formula	system	functional	remark	result
an adlayer of (CH3)3CN on W(110)	1.78 nm² cell	rev-vdW-DF2	not checked against measurements; the surface itself rearranges; a forced packing, past saturation	mean formation energy per adsorbate (4.5 per nm², against CH4(g), NH3(g) and H2(g)) 1.75 eV; mean formation energy per adsorbate (5.1 per nm², against CH4(g), NH3(g) and H2(g)) 2.39 eV
layer of P adatoms on the Si-terminated (10-11) surface of hexagonal MoSi₂	surface cell area 1.07 nm²	optB88-vdW//rev-vdW-DF2	not checked against measurements; the surface itself rearranges; at best metastable in rev-vdW-DF2; lies above a mixture of thinner and denser layers in rev-vdW-DF2	mean formation energy per adsorbate (15.9 per nm², against PH3(g) and H2(g)) -0.24 eV
bromine adatom layer on the silicon-terminated TaSi₂(10-12) surface	surface cell area 1.53 nm²	optB88-vdW//rev-vdW-DF2	not checked against measurements; the surface itself rearranges; may be far too high, as forms that rebuild the surface were set aside	mean formation energy per adsorbate (9.8 per nm², against Br2(g)) -1.44 eV; mean formation energy per adsorbate (10.5 per nm², against Br2(g)) -1.37 eV
adlayer of Me-amd on Sc/Si-terminated ScSi(010) (axes c < a < b)	1.6 nm² cell, Me-amd: N,N'-dimethylacetamidinate	RPBE//rev-vdW-DF2	not checked against measurements	mean formation energy per adsorbate (0.6 per nm², against CH4(g), NH3(g) and H2(g)) 3.74 eV; mean formation energy per adsorbate (1.3 per nm², against CH4(g), NH3(g) and H2(g)) 3.78 eV; mean formation energy per adsorbate (1.9 per nm², against CH4(g), NH3(g) and H2(g)) 3.83 eV; mean formation energy per adsorbate (2.5 per nm², against CH4(g), NH3(g) and H2(g)) 3.90 eV; mean formation energy per adsorbate (3.1 per nm², against CH4(g), NH3(g) and H2(g)) 4.06 eV; mean formation energy per adsorbate (3.8 per nm², against CH4(g), NH3(g) and H2(g)) 4.63 eV
CH₃C adlayer on the Co/Si-terminated CoSi₂(110) surface	surface cell area 1.21 nm²	RPBE//rev-vdW-DF2	not checked against measurements; the surface itself rearranges	mean formation energy per adsorbate (8.2 per nm², against CH4(g) and H2(g)) 2.77 eV; mean formation energy per adsorbate (9.9 per nm², against CH4(g) and H2(g)) 3.06 eV
adlayer of EtCp on Ru(10-11)	surface cell area 1.59 nm²	r2SCAN+rVV10//rev-vdW-DF2	not checked against measurements	mean formation energy per adsorbate (0.6 per nm², against CH4(g) and H2(g)) 4.79 eV; mean formation energy per adsorbate (1.3 per nm², against CH4(g) and H2(g)) 4.91 eV; mean formation energy per adsorbate (1.9 per nm², against CH4(g) and H2(g)) 5.04 eV; mean formation energy per adsorbate (2.5 per nm², against CH4(g) and H2(g)) 5.11 eV; mean formation energy per adsorbate (3.2 per nm², against CH4(g) and H2(g)) 5.56 eV; mean formation energy per adsorbate (3.8 per nm², against CH4(g) and H2(g)) 5.90 eV
overlayer of CN species on the ZrSi₂(021) slab terminated by Si atoms (bulk axes c < a < b)	surface cell area 0.92 nm²	r2SCAN+rVV10//rev-vdW-DF2	not checked against measurements	mean formation energy per adsorbate (1.1 per nm², against CH4(g), NH3(g) and H2(g)) 2.12 eV; mean formation energy per adsorbate (3.3 per nm², against CH4(g), NH3(g) and H2(g)) 2.16 eV
an adlayer of atomic Cl on Al-terminated Al3Ta(110)	1.4 nm² cell	rev-vdW-DF2	not checked against measurements; lies above a mixture of thinner and denser layers in rev-vdW-DF2	mean formation energy per adsorbate (5.7 per nm², against Cl2(g)) -2.25 eV
an adlayer of CN on Ni/Si-terminated NiSi(010) (axes b < a < c)	1.16 nm² cell	rev-vdW-DF2	not checked against measurements; the surface itself rearranges	mean formation energy per adsorbate (3.5 per nm², against CH4(g), NH3(g) and H2(g)) 2.06 eV
NH adlayer on Al-terminated NiAl(100)	surface cell area 1.0 nm²	optB88-vdW//rev-vdW-DF2	not checked against measurements	mean formation energy per adsorbate (1.0 per nm², against NH3(g) and H2(g)) -1.09 eV
N/Ir(211) adlayer system with atomic N	surface cell area 1.09 nm²	rev-vdW-DF2	the surface itself rearranges; at best metastable in rev-vdW-DF2	mean formation energy per adsorbate (19.2 per nm², against N2(g)) 0.92 eV
an adlayer of NH on Si-terminated NbSi2(10-12)	1.53 nm² cell	RPBE//rev-vdW-DF2	not checked against measurements; the surface itself rearranges; lies above a mixture of thinner and denser layers in rev-vdW-DF2	mean formation energy per adsorbate (11.7 per nm², against NH3(g) and H2(g)) -0.02 eV
adlayer of TiCp on Al-terminated γ-TiAl(110)	surface cell area 1.37 nm²	r2SCAN+rVV10//rev-vdW-DF2	not checked against measurements; at best metastable in rev-vdW-DF2; the energy of spin polarization is rev-vdW-DF2's; the slab's lower magnetic state isn't used	mean formation energy per adsorbate (5.1 per nm², against Ti(s), CH4(g) and H2(g)) 5.44 eV
an adlayer of atomic O on Si-terminated PtSi(011) (axes b < a < c)	1.58 nm² cell	optB88-vdW//rev-vdW-DF2	not checked against measurements; the surface itself rearranges; may be far too high, as forms that rebuild the surface were set aside	mean formation energy per adsorbate (7.6 per nm², against O2(g)) -3.08 eV; mean formation energy per adsorbate (10.8 per nm², against O2(g)) -2.96 eV
adlayer of atomic Si on Si-terminated MnP-type RhSi(011) (axes b < a < c)	surface cell area 1.58 nm²	RPBE//rev-vdW-DF2	not checked against measurements	mean formation energy per adsorbate (0.6 per nm², against SiH4(g) and H2(g)) -0.36 eV; mean formation energy per adsorbate (2.5 per nm², against SiH4(g) and H2(g)) -0.29 eV; mean formation energy per adsorbate (7.6 per nm², against SiH4(g) and H2(g)) -0.10 eV; mean formation energy per adsorbate (10.1 per nm², against SiH4(g) and H2(g)) -0.09 eV; mean formation energy per adsorbate (12.6 per nm², against SiH4(g) and H2(g)) -0.08 eV; mean formation energy per adsorbate (15.2 per nm², against SiH4(g) and H2(g)) -0.04 eV
OH/Pt(111)	surface cell area 1.29 nm²	optB88-vdW//rev-vdW-DF2	-	mean formation energy per adsorbate (0.8 per nm², against H2O(g) and H2(g)) 0.63 eV; mean formation energy per adsorbate (2.3 per nm², against H2O(g) and H2(g)) 0.45 eV; mean formation energy per adsorbate (9.3 per nm², against H2O(g) and H2(g)) 0.42 eV; mean formation energy per adsorbate (11.7 per nm², against H2O(g) and H2(g)) 0.44 eV; mean formation energy per adsorbate (14.8 per nm², against H2O(g) and H2(g)) 0.46 eV; mean formation energy per adsorbate (16.3 per nm², against H2O(g) and H2(g)) 0.65 eV
an adlayer of CH3C on Si-terminated tetragonal WSi2(112)	1.24 nm² cell	RPBE//rev-vdW-DF2	not checked against measurements	mean formation energy per adsorbate (0.8 per nm², against CH4(g) and H2(g)) 2.02 eV; mean formation energy per adsorbate (3.2 per nm², against CH4(g) and H2(g)) 2.11 eV; mean formation energy per adsorbate (4.8 per nm², against CH4(g) and H2(g)) 2.31 eV
CH₃CH(CH₂)CH₃ adlayer on the Al/Sc-terminated Al₃Sc(111) surface	surface cell area 1.16 nm²	optB88-vdW//rev-vdW-DF2	not checked against measurements; the surface itself rearranges; a forced packing, past saturation	mean formation energy per adsorbate (6.0 per nm², against CH4(g) and H2(g)) 2.87 eV
an adlayer of atomic Al on Al-terminated RuAl(100)	1.07 nm² cell	optB88-vdW//rev-vdW-DF2	not checked against measurements; lies above a mixture of thinner and denser layers in rev-vdW-DF2	mean formation energy per adsorbate (3.7 per nm², against Al(s)) 0.16 eV; mean formation energy per adsorbate (5.6 per nm², against Al(s)) 0.11 eV; mean formation energy per adsorbate (7.4 per nm², against Al(s)) 0.08 eV; mean formation energy per adsorbate (9.3 per nm², against Al(s)) 0.07 eV; mean formation energy per adsorbate (11.2 per nm², against Al(s)) 0.05 eV
carbon adatom layer on the silicon-terminated NiSi₂(111) surface	surface cell area 1.15 nm²	rev-vdW-DF2	not checked against measurements; the surface itself rearranges; lies above a mixture of thinner and denser layers in rev-vdW-DF2	mean formation energy per adsorbate (3.5 per nm², against CH4(g) and H2(g)) 2.94 eV
an adlayer of atomic H on Ru/Si-terminated CsCl-type RuSi(110)	0.97 nm² cell	RPBE//rev-vdW-DF2	not checked against measurements; the surface itself rearranges	mean formation energy per adsorbate (20.6 per nm², against H2(g)) 0.08 eV; mean formation energy per adsorbate (23.7 per nm², against H2(g)) 0.14 eV
an adlayer of atomic N on Si-terminated IrSi(011) (axes b < a < c)	1.57 nm² cell	optB88-vdW//rev-vdW-DF2	not checked against measurements	mean formation energy per adsorbate (0.6 per nm², against N2(g)) 0.70 eV
(111) face of copper bearing a layer of surface-bound Me-amd	0.9 nm² cell, Me-amd: N,N'-dimethylacetamidinate	RPBE//rev-vdW-DF2	not checked against measurements	mean formation energy per adsorbate (1.1 per nm², against CH4(g), NH3(g) and H2(g)) 5.76 eV; mean formation energy per adsorbate (2.2 per nm², against CH4(g), NH3(g) and H2(g)) 5.83 eV; mean formation energy per adsorbate (3.3 per nm², against CH4(g), NH3(g) and H2(g)) 6.35 eV; mean formation energy per adsorbate (4.4 per nm², against CH4(g), NH3(g) and H2(g)) 7.40 eV
Mo/N-terminated β-Mo₂N(001) covered with atomic chlorine	surface cell area 1.08 nm²	RPBE//rev-vdW-DF2	not checked against measurements	mean formation energy per adsorbate (10.2 per nm², against Cl2(g)) -1.62 eV; mean formation energy per adsorbate (11.1 per nm², against Cl2(g)) -1.49 eV